Computed values

the aqueous cleavage of the Si-H bond of Si(OH)3-H by NH2O⁻, 3 further explicit waters, etchant at 1 mol/L, associative path | ωB97M-V/C-PCM//B3LYP-D4 (remark: this method missed its lab check) | free energy of activation ΔG_act (25 °C, max. rise from reactants or any prior minimum): 68.4 kJ/mol | decadic logarithm of the Eyring–Polanyi rate per bond in s⁻¹ at 25 °C with etchant at 1 mol dm⁻³: 0.8
tetragonal PbTiO3 (space group P4mm), substitutional P impurity at the O site, 2c site, 2-fold coordinated by titanium, average site–Ti distance 1.97 Å | r2SCAN with HSE06 band edges (remark: an unsure finite-size correction; the host's gap is unsure; this method missed its lab check) | transition level (+5/-1) above Ev: 1.73 eV | transition level (+5/-1) below Ec: 1.33 eV
the gas-phase ligand exchange Ta((CH3)3CN)(N(CH3)2)3 + SiH(CH3)3 → TaH((CH3)3CN)(N(CH3)2)2 + Si(CH3)3(N(CH3)2) | ωB97M-V//ωB97X-D3(BJ) | quantum tunnelling correction factor at 100 °C from the Eckart model for the highest transition state: 1 | quantum tunnelling correction factor at 200 °C from the Eckart model for the highest transition state: 1 | quantum tunnelling correction factor at 300 °C from the Eckart model for the highest transition state: 1 | quantum tunnelling correction factor at 400 °C from the Eckart model for the highest transition state: 1
α-cristobalite SiO2(101) with 4.9 single silanols per nm², band of the Si-O stretch of O bonded to Hf and Si (mixed with the Hf-O stretch of O bonded to Hf and Si; one mode per cell) at the reacting site before the step O-HfBr3* + H2S → O-HfBr2(SH)* + HBr (earlier: HfBr4 binds at O-H and loses Br as HBr), 1.6 nm² cell | r2SCAN+rVV10 | avg. bond length (stretching bonds): 1.621 Å | longitudinal interatomic force constant (Cartesian IFC) of the bond: 22.9 eV/Å² | contribution of the assigned motion to the band: 53 %